Relaxed structures from a DFT study of the aqueous oxidation of the Si-Si bond of Si(NH2)3-SiH3 (a cluster model of silicon-rich nitride) by H2O2; 3 further explicit waters, multistep oxidation

They can include metastable forms and fragments. Learned potentials proposed many of the starting structures.

The reactants' complex (17 H, 3 N, 5 O and 2 Si atoms, singlet), relaxed in B3LYP-D4 in a continuum of water:
27
pbc="F F F"
N 0.179 -1.559 -0.125
Si 1.341 -0.269 0.036
N 2.02 -0.122 -1.558
N 0.457 1.14 0.517
Si 2.947 -0.657 1.711
O -2.12 -1.199 -1.609
O -2.315 0.219 -1.775
O -3.487 0.899 0.521
O -1.54 0.39 2.352
O -0.03 1.16 -3.127
H -0.272 -1.836 0.75
H -4.249 0.324 0.693
H 2.26 -0.992 -2.038
H 2.806 0.523 -1.657
H 0.986 1.892 0.962
H -0.168 1.55 -0.181
H 3.718 -1.889 1.388
H 2.322 -0.847 3.049
H 3.916 0.47 1.818
H -1.255 -1.26 -1.096
H 0.535 -2.41 -0.567
H -2.841 0.703 1.248
H -0.84 0.894 -2.644
H -1.528 0.999 3.106
H -0.779 0.673 1.774
H -2.759 0.49 -0.919
H 0.697 0.715 -2.628

The products' complex (17 H, 3 N, 5 O and 2 Si atoms, singlet), relaxed in B3LYP-D4 in a continuum of water:
27
pbc="F F F"
N 0.685 -2.878 -0.459
Si 0.244 -0.987 -0.898
N -0.181 0.888 -1.24
N 0.537 -0.585 0.982
Si 0.458 3.235 1.931
O -1.42 -1.269 -0.423
O 0.051 -1.407 -2.568
O 1.938 -0.675 -1.106
O -2.67 0.661 1.183
O -0.364 2.009 1.306
H 1.053 -3.343 -1.293
H -0.137 -3.411 -0.16
H -1.081 0.98 -1.717
H 0.522 1.321 -1.843
H 1.521 -0.689 1.241
H -0.006 -1.197 1.597
H -0.347 4.068 2.884
H 0.971 4.192 0.896
H 1.668 2.799 2.704
H 0.258 0.4 1.225
H 1.396 -2.991 0.27
H -0.242 1.462 -0.366
H -2.322 -0.061 0.613
H -1.873 1.245 1.3
H -0.852 -1.476 -2.903
H -2.013 -1.571 -1.123
H 2.206 -0.718 -2.034

An intermediate (17 H, 3 N, 5 O and 2 Si atoms, singlet), relaxed in B3LYP-D4 in a continuum of water:
27
pbc="F F F"
N -2.182 0.745 -1.577
Si -0.64 -0.416 -0.818
N -1.035 0.262 0.756
N -1.44 -1.784 -1.496
Si 0.849 0.822 -2.191
O 0.499 -2.443 0.633
O 0.802 -1.312 -0.249
O 0.674 2.428 1.192
O 1.227 -1.35 3.052
O 2.508 0.311 1.306
H -3.093 0.468 -1.195
H -2.068 1.739 -1.361
H -1.998 0.541 0.942
H -0.698 -0.274 1.556
H -1.102 -2.72 -1.291
H -2.415 -1.792 -1.779
H 2.275 0.806 -1.766
H 0.815 0.29 -3.586
H 0.448 2.256 -2.291
H 1.84 -1.896 3.567
H -2.268 0.673 -2.596
H 0.457 2.815 2.054
H 0.759 -2.098 1.528
H 1.979 1.141 1.323
H 1.795 -0.683 2.589
H -0.016 1.718 1.044
H 2.027 -0.248 0.655

An intermediate (17 H, 3 N, 5 O and 2 Si atoms, singlet), relaxed in B3LYP-D4 in a continuum of water:
27
pbc="F F F"
N -1.033 0.343 -1.981
Si -0.902 0.513 -0.01
N -0.83 0.471 1.975
N -2.58 0.871 0.068
Si 0.716 2.228 -0.151
O 0.6 -1.493 -0.991
O -0.291 -1.066 0.095
O 2.822 -1.27 0.293
O -0.902 -3.18 -2.322
O 2.005 0.056 2.527
H -1.865 -0.18 -2.276
H -1.02 1.217 -2.513
H -1.181 1.327 2.416
H 0.151 0.338 2.283
H -3.151 1.064 -0.749
H -3.059 1.118 0.929
H 2.072 1.712 -0.484
H 0.352 3.205 -1.217
H 0.828 2.985 1.126
H 2.337 -0.419 1.719
H -0.216 -0.235 -2.237
H -1.374 -0.306 2.365
H 2.525 0.872 2.569
H -0.306 -2.559 -1.792
H -0.784 -4.049 -1.913
H 1.961 -1.4 -0.245
H 3.124 -2.163 0.515
